- Si3Ge5 [P-43m]: GFN1-xTB (tight binding) largest normal-mode wavenumber at the simulation cell's Brillouin-zone center 326.7 1/cm, mixing enthalpy (reference states: Ge and Si, both in space group Fd-3m) -46.93 meV atom⁻¹
- AlGaO3(11-20) [R3c, no. 161], 4.9-Å-thick slab: HSE06@PBE E_vac − E_VBM 8.14 eV